Calculated properties

Compound & Symmetry & System & Functional & Remark & Result \\
\hline
aqueous oxidation of the Si-H bond of Si(BH3⁻)(SiH3)(OH)-H (a cluster model of silicon with boron) by H2O2 & - & oxidation by a one-step mechanism, 1 mol dm⁻³ etchant, 3 explicit water molecules added & ωB97M-V/SMD//B3LYP-D4 & this method missed its lab check; probably too high, as this functional overestimates saddles with a long O-O bond & electronic energy of the transition state relative to the separated reactants (Si-O forms, H-O forms, Si-H breaks, O-O breaks and 4 H transfers) 93.0 kJ/mol \\
amorphous In-Ga-Zn-O (In:Ga:Zn = 5:1:3) & - & O atom (bonded to 1 In, 1 Ga and 1 Zn at 1.82 to 2.03 Å), defect-free, melt-quenched sample 2 & r2SCAN with semicore states & such values missed their lab check; a learned potential made the glass & NQCC C_Q for ¹⁷O 5.44 MHz \\
ScAl7N8 & Cm & point defect W_Sc, chemically ordered alloy & r2SCAN with HSE06 band edges & - & highest stable charge state 3 e; lowest stable net charge -2 e \\
transition state for the gas-phase abstraction reaction TiCl4 + CH3 → TiCl3 + CH3Cl & - & doublet pathway & ωB97X-D3(BJ) & - & absolute frequency of the imaginary mode 686 1/cm; Ti–C bond length (additional bond between the reactants) 3.90 angstrom; Mayer bond order for the additional inter-reactant Ti-C bond 0.18; Hirshfeld charge of the first reactant fragment -0.11 e; net spin population on the first reactant fragment 0.38 \\
amorphous SiO2 with 4.1 OH/nm² & - & reaction O-[C4H12NSi]* + HfCp2Me2 → O-Hf(C5H5)2Me* + [C4H12NSi]Me (HfCp2Me2 = bis(cyclopentadienyl)dimethylhafnium) at a full inhibitor layer of bis(dimethylamino)dimethylsilane (bound by SiMe2(NMe2)2 + H* → SiC4H12N* + C2H7N; 2.1 per nm²), surface cell area 1.45 nm² & r2SCAN+rVV10 & not checked against measurements; one patch of a glass that a learned potential made; the slab has a lower form & reaction energy from the separated reactants to the adsorbed products -0.92 eV; reaction energy between isolated reactants and isolated products -0.33 eV \\
atomic Cl adsorbed on hydroxylated monoclinic HfO2(001), with 7.6 bridging OH per nm² & - & coverage 0.95 per nm² & RPBE-D3//r2SCAN+rVV10 & not checked against measurements & ΔE_ads (negative means binding) -1.13 eV; E_ads (vs. ½ Cl2) 0.17 eV \\
IrAl(110) slab with Al/Ir termination carrying adsorbed Al(CH3CH(CH2)CH3)(CH2CHCH2) & - & - & rev-vdW-DF2 & - & sum of net atomic Bader charges over the adsorbate 0.44 e; adsorbate-induced work function change, one adsorbate per 1.02 nm² -0.65 eV; wavenumber of the stiffest harmonic adsorbate mode 3065 1/cm \\
wurtzite ZnO & - & point defect Bi_Zn, charge +3, atom: Zn with 3 O at 1.90 to 1.91 Å, 5.3 Å from the defect & HSE06 ΔSCF on r2SCAN geometries & such values missed their lab check, which had only other elements & ΔBE(Zn 2p) vs. defect-free bulk 1.74 eV \\